monoclinic CaRh2Sb2 (C2/m) by r²SCAN => interband ε2 (0.5 eV) 22, interband ε2 (0.75 eV) 22, interband ε2 (1 eV) 18, interband ε2 (1.25 eV) 14, interband ε2 (1.5 eV) 14, interband ε2 (2 eV) 16
hexagonal ordered Zr2Ga0.5Al0.5C (P-6m2) by r²SCAN => interband ε2 (3 eV) 13, interband ε2 (5 eV) 10